First-principles data

formula	space group	case	theory	remark	result
wurtzite aluminium nitride	-	Cr on the Al site, charge 0, spin 3/2, about Cs symmetry, nucleus: Al with 4 N at 1.88 to 1.90 Å, 3.03 Å from the atom with the most spin, mean of 2 alike	HSE06	the isotropic part lacks core polarization	aluminum-27 A-tensor principal value closest to zero 2.86 MHz; principal ²⁷Al hyperfine coupling of second-largest magnitude 3.10 MHz; principal ²⁷Al hyperfine coupling of largest magnitude 5.33 MHz
clean GaN(10-10)	-	reaction NH3(g) → NH2* + H* (dissociative adsorption; NH2 goes to the B atom and H to the N atom) at two bonded surface atoms (bare B and bare N), 1.32 nm² cell	rev-vdW-DF2//r²SCAN+rVV10	not checked against measurements; the adsorbed state is at another site	precursor-state adsorption energy before reaction (negative = bound) -1.58 eV
SiH2CH3 adsorbed on Si-terminated IrSi(011) (axes b < a < c) precovered with 4.4 PF3 per nm²	-	A = 1.57 nm²	rev-vdW-DF2	this method missed its lab check on clean surfaces	formation energy w.r.t. CH4(g) + SiH4(g) + H2(g) -0.33 eV; E_ads − E_ads(clean surface), positive if weaker 1.00 eV
additional gold atom in the amorphous MoN matrix	-	initially placed in the largest voids and relaxed, averaged over sites	PBEsol on r²SCAN geometries	not checked against measurements; a learned potential made the glass	solution energy with respect to elemental bulk Au 1.47 eV
bond cleavage in adsorbed MoF6 yielding MoF5* + F* on the Mo/Si termination of tetragonal MoSi2(110)	-	-	rev-vdW-DF2	DFT didn't follow the whole path	molybdenum-fluorine distance in the activated complex (bond being broken) 2.13 Å; magnitude of the TS imaginary frequency with the slab atoms held fixed 35 cm^-1; q_Bader(ads) at the TS -1.35 e; zero-point energy correction to the forward activation energy -0.01 eV
zinc-blende InP	F-43m	Cd on In's site next to interstitial H, charge 0, C3v symmetry, local vibrational mode: the highest of 3 found about its light atoms, mainly a stretch of P-H	r²SCAN	-	v = 0 → 1 transition wavenumber in this mode's one-dimensional anharmonic potential 2331 cm^-1; anharmonic v = 0 → 2 transition wavenumber 4603 cm^-1; anharmonic v = 0 → 1 transition wavenumber on deuteration (H → D) 1685 cm^-1; anharmonic isotopic frequency ratio ν_H/νD 1.383; relative anharmonic correction to the harmonic frequency -3.0 %
amorphous In-Zn oxide (In:Zn = 1:3)	-	O atom (bonded to 2 In and 2 Zn; 2.68 Å from the defect) at an O vacancy holding one H (charge +1; as H on metal; the missing O was bonded to 1 In and 3 Zn; nearest metals Zn at 1.8 Å, In at 2.1 Å, Zn at 2.5 Å, Zn at 2.6 Å and Zn at 2.9 Å)	r²SCAN	not checked against measurements; a learned potential made the glass; without the cell's charged background, about 0.2 eV higher per unit of positive charge; with the core hole its sign may differ	initial-state oxygen 1s core-electron binding energy minus its mean value in the film without defects 0.13 eV; defect-induced initial-state shift in the O 1s binding energy of the same atom 0.28 eV
layered hexagonal (held flat) ZnO with Cd on 8.33% of the cation sites	-	clamped to the wurtzite phase's (0001) plane at 0% biaxial strain, one quasi-random Zn44Cd4O48 cell	r²SCAN	not checked against measurements	ΔE relative to the wurtzite film 243.0 meV per formula unit
monoclinic zirconium oxide	P21/c, no. 14	pair made of Si on the Zr site and an O-site vacancy, charge -1, spin 1/2, on the O site with 3 Zr at a mean 2.09 Å, about C1 symmetry, nucleus: Zr with 7 O at 2.04 to 2.29 Å, 3.41 Å from the atom with the most spin	PBEsol on HSE06 geometries	the isotropic part lacks core polarization	⁹¹Zr anisotropic hyperfine coupling constant b (A∥ = a + 2b) -1.06 MHz
P42/nmc-phase HfO2 whose cation sites are 6.25% Ag and whose O sites are 4.69% vacant, the vacancies compensating the dopant	-	zero pressure, one Hf30Ag2O61 SQS	r²SCAN	not checked against measurements; the tetragonal cell is distorted, and is tetragonal only on average	ε∞ (mean) 4.67
a 5-atom Al cluster on β-Si3N4(10-10) with 4.5 NH2 and 4.5 NH per nm²	-	lowest flat-lying form	r²SCAN+rVV10	the flat form isn't level	d_min(Al-Al) in the cluster 2.46 Å; shortest adsorbate–N(surface) distance 1.99 Å; net Hirshfeld spin moment of the cluster 0.8 Bohr magnetons; adhesion energy from a single-point free-cluster reference at the supported geometry (positive if bound) 2.64 eV
one Cl atom on suspended monolayer hexagonal BN with a hexavacancy of one ring	-	as landed	r²SCAN+rVV10	-	d⊥ from the sheet midplane 0.00 Å; Bader charge on Cl -0.52 e; magnetic moment in the PAW sphere of Cl 0.26 Bohr magnetons; minimum Cl(guest)–B(sheet) distance 1.80 Å; largest sheet-atom displacement 0.31 Å; total spin magnetic moment 1 Bohr magnetons
RuO2 adsorbed on Al/Ru-terminated RuAl(110)	-	-	detailed balance with unit sticking on r²SCAN+rVV10//rev-vdW-DF2	the same calculation in rev-vdW-DF2 missed its lab check on binding energies; the slab's lower magnetic state isn't used	lg(k_des/s⁻¹) at T = 200 °C -42.3; lg(k_des/s⁻¹) at T = 300 °C -31.8; lg(k_des/s⁻¹) at T = 400 °C -24.5
gas-phase protolysis Ru(C2H5)Cp(CO)2 + PH3 → Ru(C2H5)(PH2)(CO)2 + CpH	-	-	transition-state theory with Eckart tunneling on r²SCAN-D4//ωB97X-D3(BJ)	the same calculation in ωB97M-V missed its lab check on rates	decadic logarithm of the reaction rate constant in cm³ per molecule per second at 100 °C in the high-pressure limit -29.9; decadic logarithm of the reaction rate constant in cm³ per molecule per second at 200 °C in the high-pressure limit -26.2; decadic logarithm of the reaction rate constant in cm³ per molecule per second at 300 °C in the high-pressure limit -24.0; decadic logarithm of the reaction rate constant in cm³ per molecule per second at 400 °C in the high-pressure limit -22.4
gas-phase dissociation BMe2(acac) → BMe2 + acac	-	acac: acetylacetonato	CCSD(T)//ωB97X-D3(BJ)	not checked against measurements	0 K bond dissociation energy 5.64 eV
P on N's site beside a vacancy of N in free-standing monolayer h-BN	-	-	r²SCAN+rVV10	depends on the cell's size; not checked against measurements	pair binding energy for neutral pair from neutral constituents (positive = bound) 1.20 eV
monoclinic gallia	-	Pb on the Ga site, charge -1, on the Ga site with 6 O at 1.94 to 2.07 Å, atom: Ga with 6 O at 1.90 to 2.05 Å, 3.1 Å from the defect	r²SCAN ΔSCF	such values missed their lab check, which had only other elements	Ga 2p binding energy shift with respect to the corresponding site in the pristine bulk -0.48 eV; Ga 2p binding energy minus its site-averaged value in the defect-free lattice -0.52 eV; initial-state term of ΔEB(Ga 2p) (defective minus perfect crystal, same site) -0.44 eV; final-state term of the Ga 2p CLS (referenced to the equivalent site in the defect-free bulk) -0.04 eV
low-density a-InGaZnO4 model with ρ = 5.53 g·cm⁻³	-	Zn atom (bonded to 4 O; 3.26 Å from the defect) at an O vacancy (charge +2; the missing O was bonded to 1 In, 1 Ga and 2 Zn; nearest metals Zn at 1.5 Å, Ga at 2.3 Å, In at 2.4 Å, Ga at 3.2 Å and Zn at 3.3 Å)	r²SCAN	such values missed their lab check; a learned potential made the glass; the sign means little, as η is near 1	⁶⁷Zn NQCC (C_Q) 16.7 MHz; asymmetry parameter of the nuclear quadrupole interaction 0.92
V_In near the Al2O3/In0.5Ga0.5As(110) interface	-	in In0.5Ga0.5As, 2.6 Å off interface 2, lower face (110) of In0.5Ga0.5As against Al2O3, bonded to 4 As	HSE06	one site in one model; one charge is only metastable; the defect moves or rebonds away from this site; this method missed its lab check	ET,vert(+2→+1) − EV(In0.5Ga0.5As) -0.05 eV; E_relax after vertical transition (+2 → +1) 0.32 eV; mass-weighted structural difference between the equilibrium geometries in charge states +2 and +1 4.7 amu^½ Å
SiH2I on Si-terminated NbSi2(10-12) with 7.8 preadsorbed CH3 per nm²	-	A = 1.53 nm²	rev-vdW-DF2	the surface itself rearranges; an adsorbed state may be short-lived; may include a further rebuilding of the surface	shortest Si–Nb bond length between adsorbate and surface 2.59 Å; shortest Si-Si bond length at the adsorbate/surface interface 2.80 Å; shortest H–Nb bond length between adsorbate and surface 1.91 Å; length of the longest Si-H bond within the adsorbed species 1.59 Å; Si-I bond length of the adsorbed species 2.57 Å
Ru-for-Ni substitution at the (111) twin boundary of MnP-structure NiSi	-	solute concentration per unit boundary area: 0.88 nm⁻²	LAK + Landauer transport	the same calculation in r2SCAN missed its lab check on pure metals' clean boundaries; may not be converged	solute contribution to the specific grain boundary resistance 0.050 fΩ m²; area-normalized resistance 1.67 fΩ m²; mean probability of electron backscattering at the interface 50.4 %; Landauer conductance per unit area 0.3013 ×10¹⁵ S/m²
cubic ordered In0.25Al0.75P	P-43m, no. 215	Bi on the P site, alloy with ordered site occupancies	r²SCAN with HSE06 band edges	such peaks were too low in GaN	emission maximum assuming radiative electron capture by a center of charge +1 1.76 eV
Ga vacancy close to the interface between an amorphous HfO2 layer and the amorphous InGaZnO4 beneath it	-	1.0 Å from interface 1 on the amorphous InGaZnO4 side	TASK	one site in one model; shallow levels aren't counted; the defect moves or rebonds away from this site; includes a wider rearrangement of the stack; a broken-symmetry spin state	stable charge state at the a-InGaZnO4 VBM 4 e; thermodynamically stable charge state for EF at the a-InGaZnO4 CBM -3 e
hexagonal lanthanum(III) oxide	P-3m1, no. 164	Bi on the La site, charge +1, spin 1/2, about C3v symmetry, nucleus: La with 7 O at 2.35 to 2.74 Å, 3.58 Å from the atom with the most spin, mean of 3 alike	PBEsol on HSE06 geometries	this charge is never the stable one	atomic spin population (Voronoi partitioning) -0.002 electrons
amorphous InGaO_x (In/Ga = 3/1)	-	O atom (bonded to 1 In and 3 Ga at 1.89 to 2.16 Å), non-defective cell, melt-quench realization 5	HSE06 on r²SCAN geometries	such values missed their lab check; a learned potential made the glass	oxygen-17 quadrupolar coupling C_Q 2.46 MHz
individual Re atom on a free-standing 1H-WSe2 monolayer in which O occupies one Se site of the upper Se plane	-	adsorption from the upper side, 81 sheet atoms per supercell	HSE06+rVV10 on r²SCAN+rVV10 geometries	-	HOMO energy relative to the vacuum level on the atom's side -4.85 eV; lowest unoccupied molecular orbital (LUMO) energy with respect to the vacuum on the atom's side of the sheet -3.92 eV
Ta(N(CH3)2)2 adsorbed on Al-terminated Al3Ta(110) precovered with 17.2 Al per nm²	-	A = 1.4 nm²	rev-vdW-DF2	-	shortest Ta–Al bond length between adsorbate and surface 2.73 Å; shortest N–Al bond length between adsorbate and surface 2.00 Å; length of the longest Ta-N bond within the adsorbed species 2.23 Å; length of the longest C-N bond within the adsorbed species 1.49 Å; Ta-C bond length of the adsorbed species 2.78 Å
initially bare Cu(110), then modified (added S: 5.6 per nm²)	-	recoil ejection of S from the surface, kick along the outward normal to the S atom, which has 5 S-Cu bonds to the surface and is outermost, 0.72 nm² cell at 0 K	r²SCAN molecular dynamics	this method missed its lab check on differences between elements' cohesive energies	energy threshold for recoil-induced ejection (E_thr) 5.20 eV; recoil threshold in units of the frozen-atom removal energy 1.04
InAlP2 (P-4m2) with S on 1.56% of the P sites (3.4×10²⁰ cm⁻³)	-	ordered alloy, periodic array of neutral dopants, at the undoped r2SCAN lattice, no spin-orbit coupling	r²SCAN	the same calculation in HSE06 missed its lab check	theoretical dopant-induced band-gap change ΔEg between host-derived band edges -0.017 eV
reaction Ru(C2H5)Cp(CO)2* + O* → Ru(C2H5)(CO)2* + cyclo[CH(O)CHCHCHCH]* on Ru(10-11)	-	-	rev-vdW-DF2	this method puts whole depositions too far uphill	reaction energy with each species adsorbed separately -0.25 eV
aqueous oxidation of the Si-Ge bond of SiH2-Ge on an edge of a ten-atom cage cut from silicon and capped with H, as on a (100) face, with Si elsewhere (a cluster model of SiGe) by H2O2	-	with 3 extra water molecules treated explicitly, 1 mol L⁻¹ etchant, oxidation via a multistep mechanism	ωB97M-V/C-PCM//B3LYP-D4	this method missed its lab check; ωB97M-V's barriers for Ge and SiGe are far above those from measured etch rates	effective activation Gibbs energy at 25 °C (maximum rise above the lowest preceding minimum, reactants included) 126.3 kJ/mol; lg(k/s⁻¹) per bond from Eyring theory at 25 °C and c(etchant) = 1 mol/L -9.3
hydroxylated α-Al2O3(0001), with 15.3 bridging OH per nm²	-	reaction O-WF5* + H2O → O-WF4(OH)* + HF (co-reactant's ligand exchange; following O-H* + WF6 → O-WF5* + HF; the grafted W is bonded to one O of the surface), simulation cell of area 1.37 nm²	RPBE//r²SCAN+rVV10	r2SCAN+rVV10 missed its lab check on barriers	energy barrier relative to the adsorbed reactants 1.14 eV; transition-state energy relative to the separated reactants 0.86 eV